Simulation summary

formula, system, method, remark, result
one platinum atom incorporated in delta-phase Ni2Si at the nickel lattice site 4.4 Å below the (100) surface terminated by nickel, b < a < c setting, rev-vdW-DF2, -, height of Pt relative to the top atomic plane of the clean surface -4.34 Å; deviation of the platinum atom from the regular lattice position 0.08 Å; nearest-neighbor Pt–Si distance 2.42 Å; nearest-neighbor Pt–Ni distance 2.61 Å; q_Bader(Pt) -0.95 e; maximum relaxation distance of any host atom 0.22 Å
platinum replacing one titanium atom 4.2 Å below the silicon-terminated (021) face of C49-TiSi2, axes a < c < b, rev-vdW-DF2, the real surface would probably be partly covered by its own adatoms, height of Pt relative to the top atomic plane of the clean surface -3.99 Å; deviation of the platinum atom from the regular lattice position 0.58 Å; nearest-neighbor Pt–Si distance 2.42 Å; q_Bader(Pt) -1.32 e; maximum relaxation distance of any host atom 0.27 Å
Pt_Si defect in the topmost plane of the Si-terminated (10-12) surface of NbSi2, -, rev-vdW-DF2, -, height of Pt relative to the top atomic plane of the clean surface 0.22 Å; deviation of the platinum atom from the regular lattice position 0.24 Å; nearest-neighbor Pt–Nb distance 2.68 Å; nearest-neighbor Pt–Si distance 2.68 Å; q_Bader(Pt) -0.88 e; maximum relaxation distance of any host atom 0.11 Å
Pt in place of one Ru atom 2.2 Å below the Ru/Si-terminated CsCl-type RuSi(110) surface, -, rev-vdW-DF2, -, height of Pt relative to the top atomic plane of the clean surface -2.21 Å; deviation of the platinum atom from the regular lattice position 0.00 Å; nearest-neighbor Pt–Si distance 2.56 Å; nearest-neighbor Pt–Ru distance 2.85 Å; q_Bader(Pt) -1.00 e; maximum relaxation distance of any host atom 0.19 Å
substitutional Pt on one Si site 0.4 Å below the Si-terminated ZrSi2(021) surface, "axes c < a < b, Pt relaxes off the site", rev-vdW-DF2, -, height of Pt relative to the top atomic plane of the clean surface -2.18 Å; deviation of the platinum atom from the regular lattice position 1.77 Å; nearest-neighbor Pt–Si distance 2.31 Å; q_Bader(Pt) -2.18 e; maximum relaxation distance of any host atom 0.36 Å
substitutional Pt at the Ir site 4.4 Å below the Al/Ir-terminated IrAl(110) surface, -, rev-vdW-DF2, -, height of Pt relative to the top atomic plane of the clean surface -4.41 Å; deviation of the platinum atom from the regular lattice position 0.02 Å; nearest-neighbor Pt–Al distance 2.63 Å; nearest-neighbor Pt–Ir distance 2.97 Å; q_Bader(Pt) -1.79 e; maximum relaxation distance of any host atom 0.05 Å